Q: What does r²SCAN give for GaAlN2 [P3m1]?
A: The calculated density is 4.75 g/cm^3, the energy relative to competing phases is 8 meV/atom and the cohesive energy is 5.14 eV atom⁻¹.